DFT results

When a shorted PbTiO3 FeCAP (P4mm phase, (001) orientation) with SrO-terminated SrRuO3(001) on both sides (17 cation planes thick, ending in TiO2, cubic perovskite SrRuO3 strained to fit the film, abrupt single-domain model, with Hf in place of all the outermost cations at its top interface, at the bottom electrode) is calculated with spin-polarized r2SCAN+rVV10 on geometries relaxed without spin (remark: the same calculation in r2SCAN+rVV10 missed its lab check; sensitive to spin; a band edge is near the Fermi level in r2SCAN+rVV10, so carriers may spill into the film; carriers spilled into the film in r2SCAN+rVV10, so barriers and fields reflect a pinned band edge, not the interface; includes any change in the interface's bonding), the change in the electron barrier on polarization switching (pointing away from the electrode minus toward it) is 1.78 eV.
We ran r2SCAN+rVV10 on a surface Ti atom (bonded to 5 N, and to C of the adsorbate; level with the adsorbate-free surface's top heavy atom) beside intact adsorbed CO on bare TiN(100) (coverage 0.86 per nm²) and found that its bond length Ti-N is 2.14 Å and its bond length Ti-C (to the adsorbate) is 2.14 Å.
When a Si dangling bond (backed by two Ge and one Si) with B in place of the Si near the interface of HfO2/SiO2 on Si0.75Ge0.25(001) strained to Si (0.6 Å into the Si0.75Ge0.25 from interface 4, lower (001) face of Si0.75Ge0.25 against SiO2) is calculated with r²SCAN (remark: one site in one model; the same calculation in HSE06 missed its lab check), the transition level above valence band of Si0.75Ge0.25 (0/-1) is 0.33 eV.
When a Ga atom (bonded to 5 O; to 6 O without the defect; 3.65 Å from the defect) at an O vacancy holding two H (charge 0; as two H on metals; the missing O was bonded to 1 Ga and 3 Zn; nearest metals Zn at 1.7 Å, Zn at 1.9 Å, Zn at 2.5 Å, Ga at 3.1 Å and In at 3.4 Å) in InGaZnO4 in the amorphous phase is calculated with LAK on r2SCAN geometries (remark: such values missed their lab check; a learned potential made the glass), the quadrupole coupling C_Q of ⁷¹Ga is 15.1 MHz.
We ran HSE on a nearest-neighbor H_i–H_i pair in A-lanthanum oxide (charge -1, spin 1/2, about C2 symmetry, nucleus: La with 7 O at 2.35 to 2.87 Å and 1 H at 2.66 Å, 4.78 Å from the atom with the most spin, mean of 2 alike) (remark: this charge is never the stable one; the isotropic part lacks core polarization) and found that its principal ¹³⁹La hyperfine value (smallest in size) is 18.1 MHz, its principal ¹³⁹La hyperfine value (middle in size) is 18.1 MHz and its principal ¹³⁹La hyperfine value (largest in size) is 27.6 MHz.
When the Ga_N defect in gallium nitride (GaN) (charge 0, spin 1, about C3v symmetry, nucleus: Ga with 4 N at 1.95 to 1.96 Å, 3.73 Å from the atom with the most spin, mean of 3 alike) is calculated with HSE (remark: the isotropic part lacks core polarization), the isotropic ⁶⁹Ga hyperfine coupling a is -10.2 MHz and the axial ⁶⁹Ga hyperfine coupling b (A∥ = a + 2b) is 0.24 MHz.
When PhEt adsorbed on Mo(111) (PhEt: ethylbenzene) is calculated with rev-vdW-DF2, the shortest bond from adsorbate C to surface Mo is 2.28 Å, the shortest bond from adsorbate H to surface Mo is 2.10 Å, the longest C-C bond length within the adsorbate is 1.52 Å and the C-H bond length within the adsorbate is 1.16 Å.
When the gas-phase reaction W(CO)5(py) → W(CO)5 + pyridine (py: pyridine) is calculated with a collision-limit estimate on ωB97M-V//PBE0-D3(BJ) (remark: not checked against measurements), the log10 of an upper bound on the high-pressure rate constant in s⁻¹ (200 °C) is 1.8, the log10 of an upper bound on the high-pressure rate constant in s⁻¹ (300 °C) is 4.8 and the log10 of an upper bound on the high-pressure rate constant in s⁻¹ (400 °C) is 6.9.